Calculations on a F-on-As substitution (F_{As}) in ZB GaAs (total magnetic moment 1 μB for q = +1 and 0 μB for q = 0) with DD-r2SCAN (remark: one charge is never the lowest (negative U); it has rearranged away from the named sites; one vibration describes it poorly; such values missed their lab check) yield an accepting-mode phonon energy ħΩ for charge state +1, along the +1/0 configuration coordinate of 10 meV, a Huang–Rhys factor on the q = 0 potential energy surface, starting from the q = +1 structure of 56, an accepting-mode phonon energy ħΩ for charge state 0, along the +1/0 configuration coordinate of 14 meV and a photoluminescence linewidth at 0 K for recombination of a conduction-band electron with the defect in charge state +1 of 0.13 eV.

Calculations on a S-on-O substitution (S_{O}) in wurtzite ZnO (total magnetic moment 0 μB for q = +2 and 1 μB for q = +1) with DD-r2SCAN (remark: one charge is never the lowest (negative U); one vibration describes it poorly; such values missed their lab check) yield an accepting-mode phonon energy ħΩ for charge state +2, along the +2/+1 configuration coordinate of 52 meV and an accepting-mode phonon energy ħΩ for charge state +1, along the +2/+1 configuration coordinate of 32 meV.

With HISS, we obtain for Fe on Ga's site next to In on Ga's site in wurtzite GaN (P63mc) (net spin 4 μB at charge +1 and 5 μB at charge 0) (remark: such values missed their lab check) an accepting-mode phonon energy ħΩ for charge state +1, along the +1/0 configuration coordinate of 42 meV, a Franck–Condon relaxation energy in charge state 0 after a vertical transition from charge state +1 of 0.48 eV, a Huang–Rhys factor on the q = 0 potential energy surface, starting from the q = +1 structure of 8.5, an accepting-mode phonon energy ħΩ for charge state 0, along the +1/0 configuration coordinate of 49 meV and a photoluminescence linewidth at 0 K for recombination of a conduction-band electron with the defect in charge state +1 of 0.42 eV.

Calculations on a Cd-on-Zr substitution (Cd_{Zr}) in baddeleyite (ZrO₂) (total magnetic moment 1 μB for q = -1 and 0 μB for q = -2) with DFT-r2SCAN (remark: one charge is never the lowest (negative U); such values missed their lab check) yield an accepting-mode phonon energy ħΩ for charge state -1, along the -1/-2 configuration coordinate of 28 meV, a Franck–Condon relaxation energy in charge state -2 after a vertical transition from charge state -1 of 0.92 eV, a Huang–Rhys factor on the q = -2 potential energy surface, starting from the q = -1 structure of 22, an accepting-mode phonon energy ħΩ for charge state -2, along the -1/-2 configuration coordinate of 35 meV and a photoluminescence linewidth at 0 K for recombination of a conduction-band electron with the defect in charge state -1 of 0.54 eV.